DFT results

Task: estimate the HSE06 + SOC result for free carriers (electrons) in LaZr3F15 (R3m, #160) (remark: The electrons are so heavy that they may hop rather than move in bands, which the calculation assumes).
Answer: highest power factor over relaxation time (300 K) 4.8 ×10¹⁰ W/(m K² s), highest power factor over relaxation time (600 K) 4.1 ×10¹⁰ W/(m K² s) and highest power factor over relaxation time (900 K) 3.9 ×10¹⁰ W/(m K² s)

Q: What does r²SCAN + SOC give for electrons in Ba6Sc2W3O18 (R-3m)?
A: The highest power factor over relaxation time (300 K) is 19 ×10¹⁰ W/(m K² s), the highest power factor over relaxation time (600 K) is 22 ×10¹⁰ W/(m K² s) and the highest power factor over relaxation time (900 K) is 23 ×10¹⁰ W/(m K² s).